| compound | space group | system | functional | remark | result |
|---|---|---|---|---|---|
| Zn/MgO(100) (single adatom, bare surface) | - | unreacted with the surface | PBEsol | the same calculation in r2SCAN+rVV10 missed its lab check | E_bind vs. free atom (> 0 if bound) 0.19 eV |
| β-Ga2O3 | C2/m | Ca on Ga's site next to a vacancy of Ga, on the Ga site with 4 O neighbours at a mean 1.84 Å and the Ga site with 6 O neighbours at a mean 2.00 Å, net spin 1 μB at charge +1 and 2 μB at charge 0 | HSE06 | the same atoms are lower as another defect; the spin is unsure; may be a broken-symmetry spin state; the carrier's state changes on the way, so the curve is extrapolated; from an extrapolated curve; such barriers missed their lab check, and real ones can be far lower | classical electron capture barrier at charge +1 from the configuration coordinate diagram 0.74 eV |
| Si3N4(0001) (β phase) covered by NH2 at 6.0 per nm² and NH at 6.0 per nm² | - | etch step (*N)2(*NH)Si(NH2) + HF(g) + H2O(g) → (*N)2(*NH)SiF + H2O(g) + NH3(g) (HF replacing NH2, with H2O as the proton's relay), 1.50 nm² cell | transition-state theory on r2SCAN+rVV10 | this method missed its lab check on barriers; a lower path may exist | log10 of the rate constant (s⁻¹) from the adsorbed state at 25 °C -8.4; log10 of the rate constant (s⁻¹) from the adsorbed state at 250 °C 1.0; log10 of the rate constant (s⁻¹) from the adsorbed state at 600 °C 6.0 |
| (101) surface of α-cristobalite SiO2 with 4.9 Q³ silanols/nm² | - | band of the O-H stretch of weakly hydrogen-bonded OH bonded to Si (the higher in wavenumber of 2 such; 2 modes per cell) at the reacting site before the step O-H* + InMe3 → O-InMe2* + CH4, 1.6 nm² cell | PBEsol | - | mean bond length ⟨r⟩ of the stretching bonds 0.979 Å |
| hydroxylated m-ZrO2(001) (7.5 bridging OH nm⁻²) after exchange of 7.5 OH nm⁻² for F | - | reaction OH(surface) + 1/2 F2(g) → F(surface) + 1/2 O2(g) + 1/2 H2(g), 1.07 nm² cell | RPBE//r2SCAN+rVV10 | not checked against measurements | coverage-averaged reaction energy, 0 → this coverage -0.86 eV |
| gas-phase oxidative addition of HF to RhCl3 to form RhHCl3F | - | - | transition-state theory with Eckart tunneling on ωB97M-V//ωB97X-D3(BJ) | this method missed its lab check on rates; a ground state's spin is unsure; part of the path wasn't followed, so the barrier may be higher; needs a change of spin, so may be far slower; may be far slower at low pressure; a path in another spin may be far faster | decadic logarithm of the infinite-pressure rate coefficient in cm³ s⁻¹ molecule⁻¹ for the triplet route at 100 °C -38.7; decadic logarithm of the infinite-pressure rate coefficient in cm³ s⁻¹ molecule⁻¹ for the triplet route at 200 °C -33.0; decadic logarithm of the infinite-pressure rate coefficient in cm³ s⁻¹ molecule⁻¹ for the triplet route at 300 °C -29.3; decadic logarithm of the infinite-pressure rate coefficient in cm³ s⁻¹ molecule⁻¹ for the triplet route at 400 °C -26.7 |
| Ir(C2H4)2Cp adsorbed on Ir(211) precovered with 5.5 H per nm² | - | 1.82 nm² cell | optB88-vdW//rev-vdW-DF2 | the same calculation in rev-vdW-DF2 missed its lab check on clean surfaces | formation energy (against Ir(C2H4)2Cp(g)) -2.87 eV; E_ads − E_ads(clean surface), positive if weaker 1.87 eV |
| amorphous Ga-Zn oxide (Ga:Zn = 1:1) | - | O atom (bonded to 1 Ga and 3 Zn; to 1 Ga and 2 Zn without the defect; 3.02 Å from the defect) at interstitial H (charge -1; as H on metal; nearest metals Zn at 1.7 Å, Zn at 1.7 Å, Zn at 2.8 Å, Zn at 3.1 Å and Ga at 3.2 Å) | r2SCAN | not checked against measurements; a learned potential made the glass; usually not the lowest form at this charge; without the cell's charged background, about 0.2 eV higher per unit of positive charge; with the core hole its sign may differ | ΔEB(O 1s, initial state) with respect to the pristine-film O average -0.01 eV; initial-state ΔBE(O 1s) vs. the same atom without the defect -0.07 eV |
| the reaction SiHCl3* → SiHCl2* + Cl* on Si-terminated NiSi2(111) precovered with 8.7 Cl per nm² | - | 1.15 nm² cell | harmonic transition-state theory on optB88-vdW//rev-vdW-DF2 | the same calculation in rev-vdW-DF2 missed its lab check on clean surfaces' barriers; the surface itself rearranges; the layer rearranges into a higher form than its reference, and a lower one may exist; an adsorbed state may be short-lived; the barrier may be too high, as the path starts above the reactants' lowest state | log10 of the reverse rate constant in s⁻¹ at 300 °C, per site at unit coverages 3.9 |
| rutile GeO2 | No. 136 | Al at the Ge position neighboring Al at the Ge position (AlGe–AlGe), charge 0, spin 1, about Cs symmetry, nucleus: Al with 6 O at 1.85 to 2.02 Å, part of the defect, 2.02 Å from the atom with the most spin | HSE06 | the isotropic part lacks core polarization | principal ²⁷Al hyperfine coupling of smallest magnitude -5.82 MHz; principal ²⁷Al hyperfine coupling of second-largest magnitude -7.18 MHz; ²⁷Al principal hyperfine constant Aii (largest in magnitude) -7.55 MHz |
| HCO(ads) on Br-precovered Mo(321) with an Br areal density of 6.3 × 10^14 cm⁻² | - | 1.11 nm² cell | RPBE//rev-vdW-DF2 | the same calculation in rev-vdW-DF2 missed its lab check on clean surfaces | formation energy (gas-phase references: CH4, H2O, H2) 1.76 eV; E_ads − E_ads(clean surface), positive if weaker 0.87 eV |
| VN | P-6m2 | Rh migration by the interstitial mechanism | PBEsol on r2SCAN geometries | not checked against measurements | migration energy for three-dimensional diffusion 0.93 eV; formation energy of the highest transition state for Rh migration, referenced to bulk Rh 13.41 eV |
| aqueous conversion of [Sr(NO3)(OH)(H2O)6] (distorted dodecahedral, singlet, ligand bound by 1 O) to [Sr(NO3)(OH)(H2O)4] (capped octahedral, singlet, ligand bound by 2 O) | - | balanced by liquid water; ligand, in any protonation state: nitrate | ωB97M-V/SMD//B3LYP-D4 with no outer waters | not checked against measurements | change in standard Gibbs free energy at 25 °C -13.6 kJ mol⁻¹ |
| In3AlAs4 | P-43m | Pd on In's site, an ordered alloy | DD-RSH-CAM | spin-orbit coupling matters here, and is left out; less sure for a partly filled d or f shell; a charge may not be stable | ε(0/+) − Ev 0.11 eV; donor ionization energy (0/+) 1.04 eV |
| As dangling bond backed by one each of As, Ga and In, with a NH2 group added, near the interface of Al2O3 on As-terminated In0.5Ga0.5As(001) | - | 1.3 Å into the In0.5Ga0.5As from interface 2, the lower As-terminated (001) face of In0.5Ga0.5As against Al2O3 | HSE06 | one site in one model; one charge is only metastable; a lower structure may be missing; the passivant also bonds to other atoms; the defect moves or rebonds away from this site; its depth differs with its charge; this method missed its lab check | E(0/-1) − EV, with EV of In0.5Ga0.5As 0.79 eV; E(0/-2) − EV, with EV of In0.5Ga0.5As 0.71 eV; E(-1/-2) − EV, with EV of In0.5Ga0.5As 0.64 eV |
| amorphous oxide of In and Ga in the atomic ratio 1:2 | - | In atom (bonded to 6 O; 3.79 Å from the defect) at interstitial H (charge -1; as H on metal; nearest metals In at 1.9 Å, In at 2.0 Å, Ga at 3.2 Å, Ga at 3.2 Å and In at 3.5 Å) | LAK on r2SCAN geometries | such values missed their lab check, which had only other elements; a learned potential made the glass; usually not the lowest form at this charge; includes a lasting rearrangement of the glass | C_Q(¹¹⁵In) -243 MHz |
| the reaction Ti(N(CH3)2)3(Cp)* → Ti(CH3NCH2)(N(CH3)2)2(Cp)* + H* on Si-terminated C49-TiSi2(021) (axes a < c < b) | - | - | rev-vdW-DF2 | - | carbon-hydrogen distance in the activated complex (bond being broken) 1.53 Å; magnitude of the TS imaginary frequency with the slab atoms held fixed 391 cm^-1; net atomic Bader charges summed over the adsorbate in the transition state 0.09 e; E_ZPE(TS) − E_ZPE(IS) -0.20 eV |
| Al2O3/Al0.25Ga0.75N(0001) interface | - | Ga atom (bonded to 1 O at 1.91 Å and 3 N at 1.93 to 1.97 Å; 3.5 Å from the defect's centre; 0.9 Å into the Al0.25Ga0.75N from the interface at the Ga face (0001) of Al0.25Ga0.75N) at interstitial H (charge +1; 0.7 Å into the amorphous Al2O3 from the interface at the Ga face (0001) of Al0.25Ga0.75N) in a stack | r2SCAN ΔSCF on HSE06 geometries | atoms' shifts narrowly missed their lab check; one small model of the interface; the glass has partly ordered; a bond of the stack has broken | Ga 2p XPS chemical shift relative to the average binding energy inside defect-free Al0.25Ga0.75N 0.81 eV |
| wurtzite AlN | No. 186 | Cd at the Al position (CdAl), charge +1, spin 1, about C1 symmetry, nucleus: Al with 4 N at 1.88 to 1.90 Å, 1.9 Å from the atom with the most spin, mean of 2 alike | HSE06 | the isotropic part lacks core polarization | ²⁷Al Fermi contact coupling A_iso -10.3 MHz; ²⁷Al dipolar hyperfine coupling b (A∥ = a_iso + 2b) 0.42 MHz |
| Os/TaC(100) (single adatom, bare surface) | - | - | transition-state theory on rev-vdW-DF2 with r2SCAN+rVV10's prefactor | the same calculation in r2SCAN+rVV10 missed its lab check on barriers | Γ_hop per path in the easiest direction at 25 °C 310000 s⁻¹; Γ_hop per path in the easiest direction at 100 °C 5.6e+06 s⁻¹; Γ_hop per path in the easiest direction at 250 °C 1.5e+08 s⁻¹; Γ_hop per path in the easiest direction at 400 °C 9.6e+08 s⁻¹ |
| α-Al2O3 | R-3c | Si on Al's site next to a vacancy of Al, charge 0, C3 symmetry | HSE06 at r2SCAN's lattice | - | mean separation of the defect's silicon atom from 3 neighbouring oxygen atoms 1.757 Å |
| fcc Cu with Ru at its Σ27 (115)[1-10] symmetric tilt grain boundary | - | substituting for Cu, 3.01 solute atoms per nm² | r2SCAN | may depend on the cell's size | nearest-neighbour Ru–Ru spacing (minimum) 2.53 Å; nearest-neighbor Ru-Cu distance (shortest) 2.64 Å; q_Bader(Ru solute) -0.14 e; extra boundary-normal displacement of the grains compared with the clean boundary (positive = expansion) 0.03 Å |
| a single Sb adatom at a close-packed step of Pt(100) | - | - | transition-state theory on r2SCAN+rVV10 | this method missed its lab check on barriers; the program warned about an electronic state | rate constant k(25 °C) per path for terrace hops 9.1e-09 s⁻¹; rate constant k(100 °C) per path for terrace hops 0.00012 s⁻¹; rate constant k(250 °C) per path for terrace hops 5.7 s⁻¹; rate constant k(400 °C) per path for terrace hops 2200 s⁻¹ |
| rutile GeO2 (P42/mnm) with Zr on 2.08% of the Ge sites (7.5×10²⁰ cm⁻³) | - | periodic array of neutral dopants, at the undoped r2SCAN lattice, no spin-orbit coupling | TASK on r2SCAN geometries | the same calculation in HSE06 missed its lab check | computed doped-minus-undoped band gap difference using the host-like band edges 0.119 eV |
| the aqueous cleavage of the Si-N bond of Si(NH2)(OH)2-NHSiH3 (a cluster model of silicon nitride) by HF with H3PO4 | - | 3 further explicit waters, etchant at 1 mol/L, its parts already together, associative path | ωB97M-V/C-PCM//B3LYP-D4 | this method missed its lab check; probably overstates the barrier, as another protonated group would leave first; ωB97M-V's Si-N barriers are far below those from measured etch rates | Gibbs free energy barrier at 25 °C (largest rise from the reactants or any preceding minimum) 65.6 kJ mol⁻¹; decadic logarithm of the Eyring–Polanyi rate per bond in s⁻¹ at 25 °C with the pre-formed etchant complex at 1 mol dm⁻³ 1.3 |
| fluorinated (-111) surface of monoclinic HfO2 with 18.3 F atoms per nm² | - | Co atom (bonded to 5 C and Co; one of 2 alike) of intact adsorbed dicobalt hexacarbonyl tert-butylacetylene, coverage 0.76 per nm² | HSE06 ΔSCF on r2SCAN+rVV10 geometries | its lab check passed, but had no case like this; the surface is metastable, as it has a lower form; its calibration, in a metal, may not carry over; a bond of the surface opens; less sure, as electrons probably drifted into a level that the hole pulls down; less sure for a transition metal in a compound | Co 2p3/2 binding energy (referenced to the vacuum level of the adsorbate-free surface, calibrated to one measured line) 786.71 eV |
| NiSi | No. 62 | O_Ni–O_Ni pair (both O atoms off-center), MnP type structure, 96-site supercell, 4.72 Å apart, on lattice sites 2.69 Å apart, sharing no host neighbours, each O beside 3 Si | r2SCAN | not checked against measurements; may include binding to the vacancy beside O | binding energy of the complex (positive if association is favoured) -0.073 eV |
| rhombohedral AlLaO3 | - | Co at the Al position (CoAl), in its lowest form at each charge | HSE06 | rough, as the host's stress is far from linear; not checked against measurements | ΔE^f (q = 0, hydrostatic, ΔV/V0 = -1.5%) -4 meV; ΔE^f (q = 0, hydrostatic, ΔV/V0 = +1.5%) 4 meV; E_form(ε_biax = -2%) − E_form(ε_biax = 0), (001) plane, q = 0 -18 meV; E_form(ε_biax = +2%) − E_form(ε_biax = 0), (001) plane, q = 0 -16 meV; change in defect formation energy at -1% strain under uniaxial stress along [100], charge state 0 -3 meV; change in defect formation energy at +1% strain under uniaxial stress along [100], charge state 0 -3 meV |
| rupture of the silicon–carbon bond of the low-k organosilicate model compound SiF3-CH3 by the F⁻ anion in an aqueous medium | - | 6 further explicit waters, etchant at 1 mol/L, associative path | ωB97M-V/C-PCM//B3LYP-D4 | this method missed its lab check; in ωB97M-V/SMD it lies below a neighboring minimum, so is no barrier from that side; the vibrations don't confirm a saddle | Gibbs free energy of TS2 (Si–O bond formation) relative to the separated reactants at 25 °C 10.0 kJ mol⁻¹ |
| cubic SrTiO3 | Pm-3m | Co on Sr's site | HSE06 | a charge may not be stable; this method missed its lab check | maximum stable charge state 3 e |
| monoclinic HfO2(010) between molybdenum(110) electrodes | - | O atom (bonded to 4 Hf at 2.09 to 2.21 Å; 2.6 Å from the defect's centre; 4.0 Å into the monoclinic HfO2(010) from the electrode's outer plane) at interstitial O (1.5 Å outside the electrode's outer plane) in a stack | r2SCAN ΔSCF | atoms' shifts narrowly missed their lab check; one small model of the interface; the oxide's binding energies are probably too high | O 1s CEBE (zero at EF, scale calibrated to one measured line) 531.62 eV |
| C interstitial near the interface of SiO2 on both c-plane faces of 4H-SiC (model no. 3) | - | 4.9 Å into the amorphous SiO2 from interface 1, the Si face, (0001), of 4H-SiC against SiO2, bonded to 1 O + 1 Si at charge +2, bonded to 1 O + 2 Si at charge -1 | HISS | one site in one model; a metastable level in HSE06; includes a wider rearrangement of the stack; the same calculation in HSE06 missed its lab check | thermodynamic transition level ε(+1/0) relative to the 4H-SiC valence band maximum 0.57 eV |